Calculated properties

Crystal, Space group, System, Functional, Calculated band gap [eV]
Ga₃NP₂, I4̄m2, "under uniaxial strain of -3% in the [001] direction, other dimensions fixed", HSE06, 1.29
TiAg₂BeO₄, I4̄2m, -, DD-RSH-CAM, 3.83